Computed values

Crystal  Symmetry  System  Method  Remark  Result
In2GaAs2Sb  Pm  -  PBEsol  -  formation energy from the elements -0.16 eV per atom
Hf2RhAu3  P4mm  neutral Rh-on-Au antisite (next to 5 Au and 5 Hf), 24-atom cell  SCAN  -  density of states within about 0.4 eV of the Fermi energy 0.359 states/eV per atom
Mg2CdZn5O8  P3m1  neutral Zn interstitial, 48-atom cell  B3PW91  doubtful: the step to a band edge, which was taken from another method's bands, may not hold here  theoretical largest eigenvalue gap in the neighborhood of the Fermi level 1.768 eV; theoretical ε(lowest unoccupied) − ε(highest occupied) 1.768 eV
YNiAl3  Pnma  (001) surface, 5.3 Å film  HSE06  -  work function 3.17 eV
SrPdNiSb2(100) surface  P4/nmm, #129  9.0 Å thick layer  PBEsol  -  density of states within about 0.2 eV of the Fermi energy 0.508 states/eV per atom
HfZrInAl  P4mm, #99  -  OFR2  -  density of states within about 0.4 eV of the Fermi energy 0.661 states/eV per atom
TaNb2As  I-4, #82  -  PET-OMAD-S (machine-learned potential)  without LO-TO splitting  highest Γ-point phonon frequency 273 cm^-1
Sr2CoCuP2  P-6m2, #187  neutral phosphorus vacancy (VP) (next to 3 Cu), 24-site supercell  r2SCAN  -  average outward breathing displacement of the defect's nearest neighbours 0.287 angstrom; largest host-atom relaxation distance 0.287 angstrom
Fe2CoPt7Ni4  P4mm, #99  substitutional copper on the nickel site (CuNi) (site 3 of 4), Cu doping level: 25%  PBEsol+DMFT  -  largest long-lived d-shell local moment in the paramagnetic state 2.596 μB; largest unscreened (instantaneous) d-shell local moment 2.829 μB
barium indate(001) surface  C2/m, #12  17.8 Å thick layer  HISS  -  ionisation energy 6.29 eV
Mg2Au4AgAl(11-20) surface  R-3m, #166  11.4 Å thick layer  SG4  doubtful: it includes the strain energy of another functional's geometry  surface energy σ 1.06 J/m^2
Ti2Mo2CN(010) surface  Imm2, #44  6.3 Å thick layer  r2SCAN  -  theoretical E_gap 0.00 eV
In4AsSb3  Pm, #6  neutral arsenic vacancy (VAs), relative to the pure elements, supercell of 32 atoms  HSE06  doubtful: it includes the strain energy of another functional's geometry  defect formation energy 2.90 eV
RuRhAl2  Fm-3m  -  r2SCAN-L  doubtful  density of states within about 0.4 eV of the Fermi energy 0.385 states/eV per atom
KCaAs  P4/nmm, #129  neutral arsenic vacancy (VAs), relative to the pure elements, supercell of 24 atoms  r2SCAN  -  defect formation energy 4.23 eV
M'-LuTaO4  P2/c  Y substituting for Lu, 1 in 4  HSE06  doubtful: it includes the strain energy of another functional's geometry  substitutional energy -0.33 eV